First-principles data

Formula	Symmetry	System	Method	Depth of the S K edge's first peak under the conduction band by the Bethe-Salpeter equation [eV]	Linear dichroism of the S K edge [Mb]
olivine-type magnesium thioaluminate	-	element: S, site: S2	BSE on r2SCAN	-2.6	0.16
YIn3S6	P21/m	element: S, site: S6	BSE on r2SCAN	-3.9	0.09